Compound, Space group, Case, Method, Remark, Heat of solution from its element [eV]
L10 PtFe, "P4/mmm, No. 123", isolated Mg solute atom, r2SCAN, it replaces Fe; with a chemical potential of -0.43 eV for the replaced atom, -1.30